K2WBr2Cl4 (space group I4/m) was studied in r²SCAN+U+rVV10, where its elastic constant (C16) equals 0.1 GPa.
Mg₂PN₃ (space group Cmc2₁) was studied in r2SCAN, where its elastic constant (C44) equals 139 GPa, its elastic constant (C55) equals 111 GPa and its elastic constant (C66) equals 76.6 GPa.